Simulation summary

* Ti3WHfC5 [R3m]: WC mean density of states in a window of roughly ±0.2 eV centred on E_F 0.240 states/eV per atom
* VTaO5 [Pmc2_1]: PBEsol ΔH_f -2.55 eV per atom
* Ga4InAlP4As2 [Cm], (100)-plane biaxial strain: +1%: PBEsol theoretical smallest valence-to-conduction band gap at the same k-point 1.023 eV
* WSe2, sheet, +1% in-plane biaxial strain: GFN1-xTB (tight binding) theoretical band gap 1.89 eV
* Sn2Ni3Sb2 [C2/m], (001)-plane biaxial strain: +2%: PET-OMat-S (machine-learned potential) average volume per atom 18.8 Å^3/atom
* W3Ti [P2/m]: r²SCAN+rVV10 ΔH_f -0.05 eV per atom
* ordered Hf1.5Ti0.5NbN3 [P-3m1], (0001)-plane biaxial strain: +0.75%: r2SCAN average volume per atom 11.1 Å^3/atom
* Zr5HfN6 [P-6m2]: PBEsol theoretical band gap 0.00 eV